DFT results

- Hg₂Ge₂N₃Cl₃ in No. 146: HSE06@PBE calculated smallest direct gap 1.361 eV
- ordered Mo₀.₇₅W₀.₂₅Se₂, sheet: r²SCAN (remark: doubtful: it includes the strain energy of another functional's geometry) energy of formation -0.60 eV/atom